According to r²SCAN+rVV10, NbPt2 (space group Immm, orthorhombic) has an energy of formation of -0.77 eV/atom.

At the PET-OMat-S (machine-learned potential) level, TiMo2 (space group P6_3/mmc, hexagonal) shows an energy of formation of 0.03 eV/atom.